First-principles data

At the r²SCAN+rVV10+SOC level, a neutral missing lanthanum atom (V_La) in monoclinic MgLaCu2Si2 (magnesium lanthanum copper silicide) in C2/m, no. 12 (24-atom supercell) shows an average DOS within approximately ±0.4 eV of the Fermi level of 0.357 states/eV per atom.
According to BEEF-vdW, bismuth substituting for tin (Bi_Sn) (next to 1 Ge and 3 Sn) in monoclinic Ge2Si5Sn5 in Pm, no. 6 (1 of 10 replaced) has an average DOS within approximately ±0.4 eV of the Fermi level of 0.191 states/eV per atom.
According to DFT-r2SCAN, scandium substituting for niobium (Sc_Nb) in tetragonal Nb-Rh compound NbRh in P4/mmm, no. 123 (1 of 16 replaced) has an average DOS within approximately ±0.4 eV of the Fermi level of 0.834 states/eV per atom.
According to DFT-PBEsol, tetragonal Zr4GaSi (zirconium gallium silicide) in P4/mcc, no. 124 has an average DOS within approximately ±0.4 eV of the Fermi level of 0.826 states/eV per atom, a VRH shear modulus G of 76.24 GPa, a Hill Young's modulus E_H of 189.9 GPa, a single-crystal elastic constant C11 of 195.8 GPa, a single-crystal elastic constant C12 of 80.82 GPa and a single-crystal elastic constant C13 of 88.25 GPa.
According to HSEsol, a neutral H interstitial in ScCoH3 in Cmcm (40-atom cell) has an average DOS within approximately ±0.4 eV of the Fermi level of 0.097 states/eV per atom, a spin polarization near E_F of 96.65 %, a total magnetization of the cell of 9 μB and a highest spin moment of any atom of 1.204 μB.
At the DFT-r2SCAN level, Hg substituting for Au (next to 2 Au, 3 In and 4 Sb) in Au4In3Sb in Pmm2 (12.5% Hg) (remark: doubtful) shows an average DOS within approximately ±0.4 eV of the Fermi level of 0.362 states/eV per atom.
According to DFT-HSE06, trigonal La-Ir compound La2Ir in P-3m1, no. 164 has an average DOS within approximately ±0.4 eV of the Fermi level of 0.629 states/eV per atom.
According to DFT (LDA), monoclinic TiPt4Ni3Si8 (titanium platinum nickel silicide) in Pm, no. 6 has an average DOS within approximately ±0.4 eV of the Fermi level of 0.429 states/eV per atom.
At the DFT-PBEsol level, monoclinic Nb6PtB7 (niobium platinum boride) in C2/c, no. 15 (widely separated impurity pair) shows an average DOS within approximately ±0.4 eV of the Fermi level of 0.357 states/eV per atom and an energy of the pair relative to the two isolated defects of 0.052 eV.
At the DFT-r2SCAN level, In5As3Sb2 in C2/m shows an average DOS within approximately ±0.4 eV of the Fermi level of 0.496 states/eV per atom.
According to DFT-PBEsol, sulfur substituting for boron (S_B) in tetragonal Ta3B2 (tantalum boride) in P4/mbm, no. 127 (1 of 12 replaced) has an average DOS within approximately ±0.4 eV of the Fermi level of 0.246 states/eV per atom.
According to DFT (LDA), neutral antisite indium on the cobalt sublattice (In_Co) in cubic Co4InSe8 (cobalt indium selenide) in F-43m, no. 216 (26-atom supercell) has an average DOS within approximately ±0.4 eV of the Fermi level of 0.709 states/eV per atom.
According to r²SCAN+rVV10, the neutral germanium self-interstitial (Ge_i) in triclinic SnGe13 (tin germanide) in P1, no. 1 (28-atom supercell) has an average DOS within approximately ±0.4 eV of the Fermi level of 0.145 states/eV per atom.
According to DFT-PBEsol, a neutral missing platinum atom (V_Pt) in tetragonal Y-Pt-Zn compound YPt2Zn in P4/mmm, no. 123 (32-atom supercell) has an average DOS within approximately ±0.4 eV of the Fermi level of 0.288 states/eV per atom.
At the DFT-HSE06 level, neutral antisite indium on the scandium sublattice (In_Sc) (12-fold site) in tetragonal Sc-In-Al compound Sc5InAl2 in I4/mcm, no. 140 (32-atom supercell) shows an average DOS within approximately ±0.4 eV of the Fermi level of 0.655 states/eV per atom.
At the DFT-PBEsol level, orthorhombic ordered Si0.5Ge0.25Sn0.25 in Imm2, no. 44 shows an average DOS within approximately ±0.4 eV of the Fermi level of 0.096 states/eV per atom.